DFT results

optB88-vdW//r2SCAN+rVV10 run on a-SiO2 with an OH site density of 4.1 sites/nm², MoCl5 adsorbed on a full inhibitor layer of trimethoxy(phenyl)silane (bound by SiPh(OMe)3 + H* → SiC8H11O2* + CH4O; 2.1 per nm²), surface cell area 1.45 nm² (remark: not checked against measurements; one patch of a glass that a learned potential made; the slab has a lower form) finished: molecular adsorption energy (negative if bound) = -0.86 eV